Computed values

WC gives BaCaMo2O8 in I-4 (remark: doubtful: it includes the strain energy of another functional's geometry) a BaMoO4–CaMoO4 mixing energy (I41/a endmembers as reference) of 32.35 meV atom⁻¹.